At the r2SCAN+rVV10 level, B-site Sc in hexagonal boron nitride shows a scandium Bader net charge at a total defect charge of 0 of 1.83 e and a scandium Bader net charge at a total defect charge of -1 of 1.76 e.

At the r2SCAN+rVV10 level, the reaction Sc (adatom) + In (top layer) → Sc (top layer) + In (adatom) (incorporation of an adatom) on clean (11-20)-oriented InN surface (1.40 nm² cell) shows a Bader charge of the Sc atom (as an adatom) of 1.23 e and a Bader charge of the Sc atom (in the top layer) of 1.86 e.

At the r2SCAN+rVV10 level, a top Sc atom (originally bonded to 5 F) carrying 1 CO on fivefold-coordinated site on ScF3(100) (1.62 nm² cell) shows a Bader charge of the Sc atom of 2.26 e, a total ligand charge from Bader analysis of 0.05 e, an outward displacement of the Sc atom of 0.00 Å, a minimum bond length of the Sc atom to the surface of 1.95 Å and a number of surface bonds retained by the Sc atom of 5.

At the r2SCAN level, C-site Sc in 3C-silicon carbide (space group F-43m) shows a scandium Bader net charge at a total defect charge of +4 of 1.54 e, a scandium Bader net charge at a total defect charge of +3 of 1.45 e, a scandium Bader net charge at a total defect charge of +2 of 1.35 e and a scandium Bader net charge at a total defect charge of +1 of 1.27 e.

According to r2SCAN, Ga-site Sc in CuAu-ordered AlGaAs2 (an ordered alloy) has a scandium Bader net charge at a total defect charge of 0 of 1.67 e.

According to r2SCAN, La-site Sc in A-lanthanum oxide (remark: this charge state isn't settled; may be far off, from a poor partition) has a scandium Bader net charge at a total defect charge of -2 of 2.00 e.

According to r2SCAN, Ce-site Sc in ceria (CeO2) has a scandium Bader net charge at a total defect charge of +2 of 2.13 e, a scandium Bader net charge at a total defect charge of +1 of 2.13 e and a scandium Bader net charge at a total defect charge of -1 of 2.16 e.